Computed values

formula	space group	case	theory	remark	upper cutoff frequency for 50% of the cumulative phonon thermal conductivity [THz]	phonon mean free path Λ corresponding to a normalized cumulative thermal conductivity of 50% [nm]
3C-silicon carbide	-	Zr-on-Si substitution, neutral, 1e20 defects/cm³, 300 K, relaxation-time approximation	r2SCAN + T-matrix and Boltzmann transport	this method missed its lab check; may not be converged in the phonon mesh	2.1	1900
rocksalt magnesium oxide	-	Pb-on-Mg substitution, neutral, 1e20 defects/cm³, 300 K, relaxation-time approximation	HSE06 (partly with r2SCAN force constants) + T-matrix and Boltzmann transport	the same calculation in r2SCAN missed its lab check	6.7	19
zincblende GeSi	F4̄3m	Ca-on-Si substitution, ordered model, neutral, Ca relaxed off the site, 1e20 defects/cm³, 300 K, relaxation-time approximation	PBEsol (partly with r2SCAN force constants) + T-matrix and Boltzmann transport	the same calculation in r2SCAN missed its lab check; rough, as its electronic state depends on the k-points; the real, disordered material conducts heat much less well; rough, as an atom is too loosely held to be harmonic; rough, as it relaxed to another structure than r2SCAN's; that move may be an artifact of one k-point; rough, as its distortion may be an artifact of one k-point; sensitive to a small gap between the defect's levels	1.8	73
α-Al2O3	R-3c	Zn on Al's site, charge -1, no free-carrier scattering, 1e20 defects/cm³, 300 K, relaxation-time approximation	PBEsol (partly with r2SCAN force constants) + T-matrix and Boltzmann transport	the same calculation in r2SCAN missed its lab check on dopants that give free carriers; the defect's scattering is probably a little low	4.3	41
wurtzite aluminum nitride	-	W-on-Al substitution, charge +1, 2 unpaired electrons, no free-carrier scattering, 1e20 defects/cm³, 300 K, relaxation-time approximation	HSE06 (partly with r2SCAN force constants) + T-matrix and Boltzmann transport	the same calculation in r2SCAN missed its lab check on dopants that give free carriers; the defect's scattering is probably a little low; leaves out scattering by the defect's spin or reorientation	7.1	45
diamond (carbon)	-	substitutional Cu, charge -1, 2 unpaired electrons, no free-carrier scattering, 1e20 defects/cm³, 300 K, relaxation-time approximation	r2SCAN + T-matrix and Boltzmann transport	this method missed its lab check on dopants that give free carriers; leaves out scattering by the defect's spin or reorientation; rough, as its spin state depends on the k-points	10	120
zincblende gallium arsenide	-	Sn-on-As substitution, charge -1, no free-carrier scattering, 1e20 defects/cm³, 300 K, relaxation-time approximation	r2SCAN + T-matrix and Boltzmann transport	this method missed its lab check on dopants that give free carriers; the defect's scattering is probably a little low	1.6	190